formula & functional & remark & formation energy (against Co(s), HCl(g) and H2(g)) [eV] \\
\hline
surface-bound CoCl on silicon-terminated CoSi$_2$(111) & rev-vdW-DF2 & this method missed its lab check & -1.17 \\